rev-vdW-DF2//r2SCAN+rVV10 gives the reaction Mo(CO)6 → Mo(CO)5* + CO on amorphous HfO2 bearing 6.7 fluorine atoms per square nanometer (cell footprint 1.19 nm²) (remark: r2SCAN+rVV10 missed its lab check on barriers; one patch of a glass that a learned potential made; the slab has a lower form) a transition-state energy (relative to the separated reactants) of 0.74 eV.
r2SCAN+rVV10 gives the reaction [C3H7O]* + MoCl5 → Cl* + [C3H7O]MoCl4 at a full inhibitor layer of isopropanol (bound by iPrOH → C3H7O* + ½ H2; 5.0 per nm²) on clean TiN(100) surface (cell footprint 1.78 nm²) (remark: not checked against measurements; from a constrained structure, not a true saddle) a transition-state energy (relative to the separated reactants) of 0.47 eV.
rev-vdW-DF2//r2SCAN+rVV10 predicts that the reaction [C6H6N]* + Hf(MeCp)2Me2 → Me* + [C6H6N]Hf(MeCp)2Me (Hf(MeCp)2Me2 = dimethylbis(methylcyclopentadienyl)hafnium) at a full inhibitor layer of aniline (bound by aniline → C6H6N* + ½ H2; 5.4 per nm²), less one molecule per cell, on bare copper(111) (cell footprint 1.48 nm²) (remark: not checked against measurements; a higher saddle may lie on the way; a lower path may exist; a surface atom is drawn up, over an unknown barrier; an inhibitor lifts off the surface, over an unknown barrier; an unconfirmed saddle) has a transition-state energy (relative to the separated reactants) of 1.51 eV and an activation barrier (from the adsorbed state) of 2.12 eV.
r2SCAN+rVV10 gives the reaction Mo(CO)6 → Mo(CO)5* + CO* on (2×1) oxygen-covered W(110) surface (½ ML in threefold sites) (cell footprint 1.13 nm²) (remark: this method missed its lab check on barriers) a transition-state energy (relative to the separated reactants) of -0.87 eV.
optB88-vdW//r2SCAN+rVV10 gives the reaction Ru(acac)2(CO)2 → Ru(acac)2(CO)* + CO* (Ru(acac)2(CO)2 = bis(acetylacetonato)dicarbonylruthenium) at a full inhibitor layer of acetylacetone (enol) (bound by Hacac → C5H7O2* + ½ H2; 2.5 per nm²) on bare Ru(0001) (1.57 nm² cell) (remark: not checked against measurements; a higher saddle may lie on the way; from a constrained structure, not a true saddle) a transition-state energy (relative to the separated reactants) of 0.37 eV, an activation barrier (from the adsorbed state) of 1.29 eV and a shift of the transition-state energy by the inhibitor (inhibited less uninhibited surface, each at its best site) of 3.24 eV.
optB88-vdW//r2SCAN+rVV10 predicts that the reaction Ru(EtCp)2 → RuC14H17* + H* (Ru(EtCp)2 = bis(ethylcyclopentadienyl)ruthenium) at a full inhibitor layer of aniline (bound by aniline → C6H6N* + H*; 1.4 per nm²), less one molecule per cell, on dried a-SiO2 with strained, exposed Si sites and 1.4 free OH/nm² (cell footprint 1.45 nm²) (remark: not checked against measurements; an unconfirmed saddle; one patch of a glass that a learned potential made; the slab has a lower form) has a transition-state energy (relative to the separated reactants) of -0.67 eV.